Simulation summary

With ωB97M-V/SMD//B3LYP-D4, we obtain for the second TS in the oxidation of the Zn-Se linkage of the Zn(OH)(H2O)2-SeH ZnSe cluster by H2O2 in aqueous solution (3 further explicit waters, etchant at 1 mol/L, multistep oxidation; at this point: Se-O forms, Zn-Se breaks, O-O breaks and H transfer) (remark: probably too high, as this functional overestimates saddles with a long O-O bond) a Zn(central)–Se(leaving) Wiberg index of 0.20, an IAO partial charge of the central Zn of 1.52 e and an intrinsic atomic orbital (IAO) charge of the departing selenium of -0.58 e.